Simulation summary

According to optB86b-vdW, Tl3In2Cl7 (R3) has a ΔH<sub>f</sub> of -1.09 eV/atom.

According to r²SCAN+rVV10, averaged at 300 K, Sr<sub>3</sub>Mn<sub>4</sub>Hg<sub>2</sub>P<sub>6</sub> (No. 12) has an avg. m<sub>h</sub>* of 1.22 m_e.

According to r²SCAN+rVV10, Al<sub>5</sub>AsO<sub>9</sub> (No. 147) has a ΔH<sub>f</sub> of -3.02 eV/atom.

At the r²SCAN level, Na2Ga2S3 (C2/m) shows a volume of 21.3 Å^3/atom.

According to r²SCAN, of the electrons alone, α-LiFeO2-type LiInO<sub>2</sub> has an optical refractive index of 1.991 and a n<sub>max</sub> − n<sub>min</sub> of 0.003.

At the HSE level, Ba<sub>4</sub>Cd<sub>2</sub>SbAs<sub>3</sub> (No. 8) shows a computed smallest valence-to-conduction band separation at the same k-point of 1.08 eV.

According to strained cells' stresses (r²SCAN+rVV10), SrH2 (P63/mmc) has a P-wave modulus (AMSET input) of 81 GPa.

According to HSE, ordered W<sub>0.5</sub>Mo<sub>0.5</sub>Te<sub>2</sub> (No. 6) (spin polarisation off) has a computed band gap of 1.49 eV.

According to r²SCAN, of the electrons alone, at long wavelengths, CsLuF<sub>4</sub> (No. 63) has an optical refractive index of 1.447 and a n<sub>max</sub> − n<sub>min</sub> of 0.013.

According to r²SCAN, Ba<sub>3</sub>Ti<sub>2</sub>GeO<sub>9</sub> (No. 5) has a volume of 12.5 Å^3/atom.

At the r²SCAN level, fergusonite SmNbO<sub>4</sub> shows a volume of 12.9 Å^3/atom.

At the r²SCAN+rVV10 level, La<sub>6</sub>ThIn (No. 225) shows a computed band gap of 0.00 eV.